First-principles data

| crystal | symmetry | case | functional | remark | result |
|---|---|---|---|---|---|
| RuPd2NiGe2 | P-4m2 | - | AM05 | - | average DOS within approximately ±0.2 eV of the Fermi level 0.759 states/eV per atom |
| CoAuGeSi | Pmn2$_{1}$, no. 31 | -1.2% equibiaxial strain in (010) | PBE | - | average DOS within approximately ±0.2 eV of the Fermi level 0.374 states/eV per atom |
| Ca$_{2}$GaSb | Amm2, no. 38 | - | PBE | - | average DOS within approximately ±0.2 eV of the Fermi level 0.648 states/eV per atom; mean magnitude of the group velocity on the Fermi surface 3.456 10⁵ m/s |
| Cd$_{6}$P$_{3}$As | R-3m, no. 166 | - | MS2 | doubtful | average DOS within approximately ±0.2 eV of the Fermi level 0.086 states/eV per atom |
| La$_{2}$NiGaSb$_{4}$ | P-4m2, no. 115 | - | PBE | - | average DOS within approximately ±0.2 eV of the Fermi level 0.402 states/eV per atom |
| KYCu$_{2}$O$_{4}$ | Amm2, no. 38 | - | PBE | - | average DOS within approximately ±0.2 eV of the Fermi level 0.260 states/eV per atom; degree of spin polarisation around E$_{F}$ 19.54 % |
| SbSe$_{3}$ | P4/mmm, no. 123 | +1.8% [001]/[100] shear strain | PBE | - | average DOS within approximately ±0.2 eV of the Fermi level 0.561 states/eV per atom |
| MnVC$_{2}$ | Amm2, no. 38 | - | r2SCAN | doubtful | average DOS within approximately ±0.2 eV of the Fermi level 0.538 states/eV per atom; mean magnitude of the group velocity on the Fermi surface 3.318 10⁵ m/s; degree of spin polarisation around E$_{F}$ -10.72 %; largest local magnetic moment (spin contribution) 2.539 μ_B |
| MoReS$_{4}$ | - | 2D form, constrained to the MoReSe$_{4}$ lattice | r2SCAN | - | average DOS within approximately ±0.2 eV of the Fermi level 0.409 states/eV per atom |
| RuCoAl$_{2}$ | I4/mmm, no. 139 | +2% strain along [100], no Poisson relaxation | revPBE | doubtful | average DOS within approximately ±0.2 eV of the Fermi level 0.513 states/eV per atom |
| FePtNi$_{6}$ | P4/mmm, no. 123 | -0.5% equibiaxial strain in (110) | PBEsol | - | average DOS within approximately ±0.2 eV of the Fermi level 1.245 states/eV per atom; degree of spin polarisation around E$_{F}$ -60.68 %; largest local magnetic moment (spin contribution) 2.799 μ_B; total energy per atom referenced to zero strain 0.843 meV atom⁻¹; ⟨σ$_{∥}$⟩ (tension positive) -2.239 GPa |
| gamma-MoC | P-6m2 | - | LAK | - | average DOS within approximately ±0.2 eV of the Fermi level 0.183 states/eV per atom; mean magnitude of the group velocity on the Fermi surface 5.967 10⁵ m/s |
| Pb2SnRuO6 | P4/mmm | at 12 gigapascals | PBEsol | - | average DOS within approximately ±0.2 eV of the Fermi level 0.368 states/eV per atom; degree of spin polarisation around E$_{F}$ -3.56 %; largest local magnetic moment (spin contribution) 0.441 μ_B |
| ZrNbCN | R3m, no. 160 | - | LDA | - | average DOS within approximately ±0.2 eV of the Fermi level 0.327 states/eV per atom; mean magnitude of the group velocity on the Fermi surface 6.768 10⁵ m/s |
| Cr$_{2}$WMoN$_{4}$ | Pmm2, no. 25 | -1.5% equibiaxial strain in (001) | PBEsol | - | average DOS within approximately ±0.2 eV of the Fermi level 0.654 states/eV per atom; degree of spin polarisation around E$_{F}$ 11.73 %; largest local magnetic moment (spin contribution) 0.713 μ_B; total energy per atom referenced to zero strain 10.85 meV atom⁻¹; ⟨σ$_{∥}$⟩ (tension positive) -12.98 GPa |
| CrTaC$_{2}$ | P4/mmm, no. 123 | - | LDA | - | average DOS within approximately ±0.2 eV of the Fermi level 0.783 states/eV per atom; mean magnitude of the group velocity on the Fermi surface 2.855 10⁵ m/s; degree of spin polarisation around E$_{F}$ 43.62 %; largest local magnetic moment (spin contribution) 1.234 μ_B |
| 1T-TiSSe | P3m1 | - | rev-vdW-DF2 | - | average DOS within approximately ±0.2 eV of the Fermi level 0.231 states/eV per atom; mean magnitude of the group velocity on the Fermi surface 3.495 10⁵ m/s; Hill-averaged shear modulus G$_{H}$ 26.82 GPa; VRH Young's modulus 65.24 GPa; elastic stiffness c11 121.0 GPa; elastic stiffness c12 26.34 GPa |
| CdMgSeTe | P4/mmm | - | PBE | - | average DOS within approximately ±0.2 eV of the Fermi level 0.144 states/eV per atom; mean magnitude of the group velocity on the Fermi surface 4.910 10⁵ m/s |
| PtPdAu$_{6}$ | P4/mmm, no. 123 | -1.2% equibiaxial strain in (001) | PBE | - | average DOS within approximately ±0.2 eV of the Fermi level 0.427 states/eV per atom; ⟨σ$_{∥}$⟩ (tension positive) -1.015 GPa |
| Zr$_{2}$NiZnAl$_{2}$ | C2/m, no. 12 | -2% equibiaxial strain in (001) | optB88-vdW | - | average DOS within approximately ±0.2 eV of the Fermi level 0.680 states/eV per atom |
| Ba$_{2}$CoNbO$_{6}$ | P4/mmm, no. 123 | - | PBE | - | average DOS within approximately ±0.2 eV of the Fermi level 0.289 states/eV per atom; largest local magnetic moment (spin contribution) 2.385 μ_B |
| SrCa$_{6}$Si | P4/mmm, no. 123 | - | PBE | doubtful: the k-mesh, or the interpolation on it, may be too coarse | average DOS within approximately ±0.2 eV of the Fermi level 0.819 states/eV per atom |
| HfTe2 | P-3m1 | - | PBE | - | average DOS within approximately ±0.2 eV of the Fermi level 0.301 states/eV per atom; mean magnitude of the group velocity on the Fermi surface 5.088 10⁵ m/s |
| 1T'-TaTe$_{2}$ | - | - | PBE | - | average DOS within approximately ±0.2 eV of the Fermi level 0.348 states/eV per atom |